First-principles data

aluminum antimonide, Vac_Al (q = 0), 32-atom cell
functional: GGA-PBE
remark: doubtful: the moment doesn't fit the electron count, so bands are partly filled on this k-mesh
calculated widest band gap in the vicinity of the Fermi level: 0.968 eV
calculated electronic gap between occupied and empty levels: 0.000 eV
lab value: undoped AlSb (zincblende, F-43m): band gap = 1.62 eV

In2BrI (space group C2/m)
functional: GGA-PBEsol
density: 5.556 g/cm^3
mean nearest-neighbour distance: 3.102 Å
cell parameter a: 15.34 Å
cell length b: 4.595 Å
lattice parameter c: 9.207 Å
β (conventional cell): 126.5 °

NbW2CN2 (space group P-6m2), As_N, 1 in 8
functional: rev-vdW-DF2
remark: doubtful: it includes the strain energy of another functional's geometry
energy of substitution: 4.9 eV

niobium phosphide (space group I4_1md), (100)-oriented surface, 10.0 Å film
functional: HSE06 hybrid DFT
remark: doubtful: the step to a band edge, which was taken from another method's bands, may not hold here
ionization potential (IP): 4.9 eV